Calculated properties

Calculations on copper(II) oxide (CuO) (P4_2/mmc, #131) (-1% uniaxial strain parallel to [110]) with PBE yield a cell parameter a of 2.947 angstrom, a cell length c of 5.154 angstrom, a density of 5.904 g/cc, an average nearest-neighbour interatomic distance of 1.957 angstrom, a shortest O–X distance (X in the first shell) of 1.957 angstrom and a maximum first-shell bond length around oxygen of 1.957 angstrom. As measured, unstrained CuO (tenorite, C2/c) has a density of 6.4 g/cm³.

With PBEsol, we obtain for bismuth antimonide (BiSb) (R3m, #160) (+1.5% uniaxial strain parallel to [0001]) a lowest zone-center optical phonon frequency (negative if imaginary) of 93.50 cm⁻¹.

With RPBE, we obtain for Al6CuRu (P-6m2, #187) a V/N of 15.8 A^3/atom.

With PET-MAD-S 1.6 (machine-learned potential), we obtain for SnHfO4 (Cmmm, #65) (-1.5% uniaxial strain parallel to [010]) a V/N of 12.2 A^3/atom.

With PBE, we obtain for NiPtFeMn (Pmmm, #47) (biaxial ε_∥ = +0.5%, (001) plane) a density of states within about 0.2 eV of the Fermi energy of 1.078 states/eV per atom, an average electron speed at the Fermi level of 2.933 10⁵ m/s, a spin polarization around the Fermi energy of -44.43 %, a highest spin magnetic moment among all atomic sites of 3.349 μB, a total energy per atom referenced to zero strain of 0.371 meV per atom and an average in-plane stress (tensile positive) of 1.009 GPa.

Calculations on YSc5N6 (P4/mmm, #123) with PBEsol yield a G_H of 153.4 GPa, an isotropic Young's modulus in the Voigt–Reuss–Hill (VRH) scheme of 366.6 GPa, a single-crystal elastic constant C11 of 404.5 GPa, a single-crystal elastic constant C12 of 94.43 GPa, a single-crystal elastic constant C13 of 99.71 GPa and a single-crystal elastic constant C33 of 405.9 GPa.

Calculations on Mo3W4N7 (P-6m2, #187) (biaxial ε_∥ = +2.4%, (11-20) plane) with r²SCAN yield a cell parameter a of 2.903 angstrom, a cell length c of 20.66 angstrom, a density of 12.59 g/cc, an average nearest-neighbour interatomic distance of 2.182 angstrom, a shortest Mo–X distance (X in the first shell) of 2.251 angstrom and a strain perpendicular to the (11-20) plane of -1.470 %.

With MEAM (force field), we obtain for MnFe2Co2 (Fmmm) (-3% biaxial strain in the (001) plane) a V/N of 11.1 A^3/atom.